First-principles data

bare Ge(100), with buckled dimers (p(2×2)), surface Ge atom (bonded to H and 3 Ge; 0.4 Å below the adsorbate-free surface's top heavy atom) beside reacted HI (split into I (on Ge) and H (on Ge)), coverage 0.78 per nm² / r²SCAN ΔSCF on r²SCAN+rVV10 geometries (remark: its lab check passed, but had no case like this; a 3p hole stands in for the 3d one; other products may be lower) / Ge 3d5/2 core ionization energy (relative to the vacuum level of the surface with no adsorbate, calibrated using one experimental peak): 34.00 eV / Ge 3d5/2 binding energy shift relative to the substrate peak: 0.20 eV / initial-state Ge 3d5/2 chemical shift referenced to the substrate signal: 0.04 eV / Ge 3d5/2 XPS shift due to final-state effects, measured from the substrate's own peak: 0.16 eV